We ran r2SCAN shifted to the HSE06 gap on Li4Sr3Si2N6 (No. 12) and found that its direct optical absorption onset E_onset at 1 μm⁻¹ is 3.26 eV, its calculated excess of the optical onset over the energy gap is 0.04 eV, its direct optical absorption onset E_onset at 10 μm⁻¹ is 4.54 eV, its direct-transition absorption coefficient α(589 nm) is 0.00 per μm and its ideal solar cell efficiency η (thickness L = 0.5 μm, direct absorption) is 2.4 %.
We ran r2SCAN shifted to the HSE06 gap on Cs2KTbF6 (No. 87) (remark: 4f levels left out) and found that its direct optical absorption onset E_onset at 1 μm⁻¹ is 8.78 eV, its calculated excess of the optical onset over the energy gap is 0.07 eV, its direct optical absorption onset E_onset at 10 μm⁻¹ is 9.74 eV, its direct-transition absorption coefficient α(589 nm) is 0.00 per μm and its ideal solar cell efficiency η (thickness L = 0.5 μm, direct absorption) is 0.0 %.
When cesium tungstate (No. 12) is calculated with r2SCAN shifted to the HSE06 gap, the direct optical absorption onset E_onset at 1 μm⁻¹ is 6.64 eV, the calculated excess of the optical onset over the energy gap is 0.34 eV, the direct optical absorption onset E_onset at 10 μm⁻¹ is 6.74 eV, the direct-transition absorption coefficient α(589 nm) is 0.00 per μm and the ideal solar cell efficiency η (thickness L = 0.5 μm, direct absorption) is 0.0 %.
We ran r2SCAN+rVV10 shifted to the HSE06 gap on RbTl4Cl5 (No. 71) and found that its direct optical absorption onset E_onset at 1 μm⁻¹ is 3.51 eV, its calculated excess of the optical onset over the energy gap is 0.04 eV, its direct optical absorption onset E_onset at 10 μm⁻¹ is 4.15 eV, its direct-transition absorption coefficient α(589 nm) is 0.00 per μm and its ideal solar cell efficiency η (thickness L = 0.5 μm, direct absorption) is 1.2 %.
We ran r2SCAN+rVV10 shifted to the HSE06 gap on ScInSnCl6 (P312) and found that its direct optical absorption onset E_onset at 1 μm⁻¹ is 3.72 eV, its calculated excess of the optical onset over the energy gap is 0.15 eV, its direct optical absorption onset E_onset at 10 μm⁻¹ is 3.78 eV, its direct-transition absorption coefficient α(589 nm) is 0.00 per μm and its ideal solar cell efficiency η (thickness L = 0.5 μm, direct absorption) is 0.5 %.
When NaLi2SbBr6 (R3) is calculated with r2SCAN shifted to the HSE06 gap + SOC, the direct optical absorption onset E_onset at 1 μm⁻¹ is 3.54 eV, the calculated excess of the optical onset over the energy gap is 0.02 eV, the direct optical absorption onset E_onset at 10 μm⁻¹ is 3.59 eV, the direct-transition absorption coefficient α(589 nm) is 0.00 per μm and the ideal solar cell efficiency η (thickness L = 0.5 μm, direct absorption) is 1.1 %.
When LiGeNbO5 (No. 62) is calculated with r2SCAN shifted to the HSE06 gap, the direct optical absorption onset E_onset at 1 μm⁻¹ is 5.52 eV, the calculated excess of the optical onset over the energy gap is 0.26 eV, the direct optical absorption onset E_onset at 10 μm⁻¹ is 5.81 eV, the direct-transition absorption coefficient α(589 nm) is 0.00 per μm and the ideal solar cell efficiency η (thickness L = 0.5 μm, direct absorption) is 0.0 %.
We ran r2SCAN+U shifted to the HSE06 gap on CaMn2Cm2Ti2O12 (P1) and found that its direct optical absorption onset E_onset at 1 μm⁻¹ is 3.19 eV, its calculated excess of the optical onset over the energy gap is 0.18 eV, its direct optical absorption onset E_onset at 10 μm⁻¹ is 3.65 eV, its direct-transition absorption coefficient α(589 nm) is 0.00 per μm and its ideal solar cell efficiency η (thickness L = 0.5 μm, direct absorption) is 2.9 %.
We ran r2SCAN+U shifted to the HSE06 gap on Cd2FeSbO6 (No. 146) and found that its direct optical absorption onset E_onset at 1 μm⁻¹ is 3.71 eV, its calculated excess of the optical onset over the energy gap is 0.85 eV, its direct optical absorption onset E_onset at 10 μm⁻¹ is 4.06 eV, its direct-transition absorption coefficient α(589 nm) is 0.00 per μm and its ideal solar cell efficiency η (thickness L = 0.5 μm, direct absorption) is 0.8 %.
We ran r2SCAN shifted to the HSE06 gap on Tl2BeSnF6 (P1) and found that its direct optical absorption onset E_onset at 1 μm⁻¹ is 4.16 eV, its calculated excess of the optical onset over the energy gap is 0.04 eV, its direct optical absorption onset E_onset at 10 μm⁻¹ is 4.71 eV, its direct-transition absorption coefficient α(589 nm) is 0.00 per μm and its ideal solar cell efficiency η (thickness L = 0.5 μm, direct absorption) is 0.0 %.
We ran r2SCAN shifted to the HSE06 gap + SOC on C12H19BiCl2N2 (No. 2) and found that its direct optical absorption onset E_onset at 1 μm⁻¹ is 4.38 eV, its calculated excess of the optical onset over the energy gap is 0.00 eV, its direct optical absorption onset E_onset at 10 μm⁻¹ is 4.43 eV, its direct-transition absorption coefficient α(589 nm) is 0.00 per μm and its ideal solar cell efficiency η (thickness L = 0.5 μm, direct absorption) is 0.0 %.
When NH4MnAs3S6 (No. 146) is calculated with r2SCAN shifted to the HSE06 gap, the direct optical absorption onset E_onset at 1 μm⁻¹ is 2.94 eV, the calculated excess of the optical onset over the energy gap is 0.04 eV, the direct optical absorption onset E_onset at 10 μm⁻¹ is 3.08 eV, the direct-transition absorption coefficient α(589 nm) is 0.00 per μm and the ideal solar cell efficiency η (thickness L = 0.5 μm, direct absorption) is 5.2 %.